Computed values

We ran MPB, on r2SCAN+rVV10 with the gap of HSE06 on monoclinic InTaO4 and found that its minimum center-to-center spacing of two waveguides at a wavelength of 450 nm is 718 nm. We ran MPB, on r2SCAN with the gap of HSE06 on CaSnF4 (space group P4/mmm, tetragonal) and found that its minimum center-to-center spacing of two waveguides at a wavelength of 450 nm is 1206 nm. We ran MPB, on r2SCAN with the gap of HSE06 on Sr3MgTa2O9 (space group P-3m1, trigonal) and found that its minimum center-to-center spacing of two waveguides at a wavelength of 450 nm is 808 nm. We ran MPB, on r2SCAN with the gap of HSE06 on Bi2InTaO7 (space group Imma, orthorhombic) and found that its minimum center-to-center spacing of two waveguides at a wavelength of 450 nm is 508 nm. We ran MPB, on r2SCAN with the gap of HSE06 on BiTa3O9 (space group P21/m) and found that its minimum center-to-center spacing of two waveguides at a wavelength of 450 nm is 567 nm. We ran MPB, on r2SCAN with the gap of HSE06 on SrY2O4 (space group Pnma, orthorhombic) and found that its minimum center-to-center spacing of two waveguides at a wavelength of 450 nm is 894 nm. We ran MPB, on r2SCAN with the gap of HSE06 on monoclinic AlNbO4 and found that its minimum center-to-center spacing of two waveguides at a wavelength of 450 nm is 781 nm. We ran MPB, on r2SCAN with the gap of HSE06 on RbSr2Nb3O10 (space group P4/mmm) and found that its minimum center-to-center spacing of two waveguides at a wavelength of 450 nm is 738 nm.